DFT results

Al5In2AsSb4P2 (Cm) | LDA (remark: doubtful: it includes the strain energy of another functional's geometry) | E_mix (ref. In2Al5AsSb6 and In2Al5AsP6, both P1) 35.69 meV/atom